When a Ti atom (in Cl3Ti; bonded to 3 Cl, and to 2 O of the surface) of the adsorbed product of the step O-H* + TiCl4 → O-TiCl3* + HCl on hydroxylated anatase TiO₂(001) surface (4.7 terminal OH/nm²) (θ = 0.78 nm⁻²) is calculated with HSE06 ΔSCF on r²SCAN+rVV10 geometries (remark: not checked against measurements; the real surface's full reconstruction is left out; the product may have lower forms; less sure for a transition metal in a compound), the Ti 2p3/2 CLS relative to Ti coordinated to 4 Cl in an isolated TiCl₄ molecule is -1.76 eV.
When a surface Ti atom (bonded to 5 N, and to F of the adsorbate; 0.1 Å below the adsorbate-free surface's top heavy atom; one of 4 alike) beside the adsorbed product of the step WF5* → WF4* + F* (earlier: WF6 dissociates at its bond to F) on bare TiN(100) (coverage 0.86 per nm²) is calculated with RPBE ΔSCF on r²SCAN+rVV10 geometries (remark: its lab check passed, but had no case like this; the product may have lower forms), the Ti 2p3/2 CLS relative to the substrate component is 0.07 eV.
When a surface Ti atom (bonded to 8 Si, and to N of the adsorbate; 0.1 Å above the adsorbate-free surface's top heavy atom) beside reacted HfCp(NMe2)3 (split into C6H18HfN3 (on Si and Ti) and C5H5 (on Ti)) on clean C54-TiSi₂(001) (θ = 0.64 nm⁻²) is calculated with r²SCAN ΔSCF on r²SCAN+rVV10 geometries (remark: its lab check passed, but had no case like this; the thin slab distorts; the surface is metastable, as it has a lower form; other products may be lower), the Ti 2p3/2 CLS relative to the substrate component is 0.61 eV, the Ti 2p3/2 initial-state shift vs. the substrate line is 0.89 eV and the final-state term of ΔE_B(Ti 2p3/2) relative to the substrate peak is -0.28 eV.